[ωB97X-D3(BJ)] gaseous Ti(vinyl)Cl3⁻, doublet, anion of: trichloro(vinyl)titanium: min. Hirshfeld spin on one Cl atom = 0.02, maximum Hirshfeld spin population on a single Cl atom = 0.03
[PBEsol + Boltzmann transport with electron-phonon scattering] rock-salt SeY (remark: the same calculation in r2SCAN missed its lab check on Hall coefficients for a constant mean free path; the lattice has imaginary phonons at 295 K in one or more functionals; the phonons aren't converged): ordinary Hall coefficient R0 in the weak-field limit at 295 K (negative for electron-like carriers) = -2.36 ×10⁻¹⁰ m³/C, Hall mobility limited by electron-phonon scattering at T = 295 K = 8.5 cm²/(V s)
[r²SCAN+rVV10] amorphous SiCN:H dielectric whose H atomic fraction is 39% (represented by Si36N22C28H54), reaction Si-N + NH3 → Si-NH2 + H-N of one molecule with one Si-N bond, average of 3 typical bonds (remark: this method missed its lab check on reaction energies; the glass is a bond-switching model; at some sites the attacked bond doesn't fully break): E(product) − E(empty glass) − E(free molecule) = 1.11 eV
[r²SCAN with HSE06 band edges] corundum (Al2O3), substitutional Mn impurity at the Al site, under the most favourable growth conditions for the dopant, Δμ_Mn = -2.46 eV and Δμ_Al = -5.38 eV relative to the elemental phases (remark: not checked against measurements): charge-state +1 formation energy (EF at the VB maximum) = -2.61 eV, charge-state 0 formation energy (EF at the VB maximum) = 0.68 eV, charge-state -1 formation energy (EF at the VB maximum) = 4.94 eV, charge-state -2 formation energy (EF at the VB maximum) = 13.55 eV, formation energy ΔEf with the Fermi level at the center of the bandgap = 0.68 eV
[rev-vdW-DF2//r²SCAN+rVV10] hydroxylated monoclinic ZrO2(-111), with 4.5 bridging OH per nm², reaction O-H* + HfCl4 → O-HfCl3* + HCl (first ligand exchange), 1.33 nm² cell (remark: r2SCAN+rVV10 missed its lab check on barriers): transition-state energy relative to the separated reactants = -1.84 eV, reverse activation barrier with an intermediate as starting state = 0.92 eV, overall barrier height, largest energy difference between any state and a later, higher one, counting desorption = 1.15 eV
[r²SCAN with HSE06 band edges + a polaron self-interaction correction] ferroelectric LiO3Ta [R3c], substitutional In impurity at the Li site (remark: a charge may not be stable; the host's gap is unsure): (+/2+) CTL above the VBM = 4.98 eV, (+/2+) CTL below the CBM = 0.46 eV, (0/+) CTL above the VBM = 5.08 eV, (0/+) CTL below the CBM = 0.36 eV
[r²SCAN+rVV10//rev-vdW-DF2] HCHO(a) → CH2(a) + O(a) on CoSi(100)-Co/Si (remark: not checked against measurements; the slab's lower magnetic state isn't used): reaction energy relative to isolated adsorbed species, without coadsorbate interactions = -0.47 eV
[r²SCAN on r²SCAN+rVV10 geometries] free-standing (011) slab of polar orthorhombic (Pca21) HfO2 with 12 cation layers, P along c, adsorption of 1 OH⁻ on the P+ surface and 1 H⁺ on the P− surface per 37 Å² (remark: not checked against measurements; sensitive to the arrangement of H): vacuum level difference between the polar faces (positive minus negative) = 1.50 eV
[rev-vdW-DF2] surface reaction Nb(N(CH3)2)4(ads) → Nb(N(CH3)2)3(ads) + N(CH3)2(ads) on NbSi2(10-12) with Si termination: stretched Nb-N bond length in the TS geometry (bond breaking) = 2.94 angstrom, ν‡ (magnitude of the imaginary frequency, fixed slab) = 176 cm^-1, net Bader charge on the adsorbate in the activated complex = -0.61 e, ZPVE correction to the forward barrier height = -0.02 eV
[PBE0-D3(BJ)//ωB97X-D3(BJ)] dipolar dissociation (DD) channel e⁻ + WClBr → Br⁻ + [WCl]⁺ + e⁻ (gas phase) (remark: not checked against measurements; a ground state's spin is unsure): 0 K thermochemical limit for the reaction = 8.60 eV
[r²SCAN] amorphous phase of In-Ga-Zn-O with 2:1:2 cation stoichiometry, 12 O atoms (those within 4 Å of the defect) at an O vacancy (charge +2; the missing O was bonded to 3 In; nearest metals In at 2.2 Å, In at 2.9 Å, In at 3.0 Å, Zn at 3.1 Å and Ga at 3.6 Å) (remark: not checked against measurements; a learned potential made the glass; without the cell's charged background, about 0.2 eV higher per unit of positive charge): mean initial-state O 1s core-level shift (CLS) in binding energy vs. the same atoms without the defect = 0.08 eV
[r²SCAN + Boltzmann transport with a constant mean free path] CaLi2 [Fd-3m], structure optimized with r2SCAN (remark: this method missed its lab check): ordinary Hall coefficient R0 in the weak-field limit at 295 K (negative for electron-like carriers) = -1.39 ×10⁻¹⁰ m³/C